Computed values

compound & symmetry & case & theory & result \\
\hline
Hf4ZrN4 & I4/m & (001)-plane biaxial strain: -1.5%, cell clamped out of plane & PBEsol & energy difference ΔE with respect to the unstrained lattice 10.45 meV per atom; mean in-plane stress (negative in compression) -8.954 GPa \\
Ta2O5 & Pbam & -1% uniaxial strain along [100] & PET-OMAD-S+D3(BJ) (machine-learned potential) & energy difference ΔE with respect to the unstrained lattice 0.083 meV per atom; uniaxial stress (tension positive) -0.177 GPa \\
Cu2ZnO4 & I41/a & -1.2% equibiaxial strain in (001) & PBEsol & energy difference ΔE with respect to the unstrained lattice 2.592 meV per atom; mean in-plane stress (negative in compression) -3.349 GPa \\
VFe2Al & Fm-3m & +1% equibiaxial strain in (001) & PET-OMat-S (machine-learned potential) & energy difference ΔE with respect to the unstrained lattice 3.097 meV per atom; mean in-plane stress (negative in compression) 4.255 GPa \\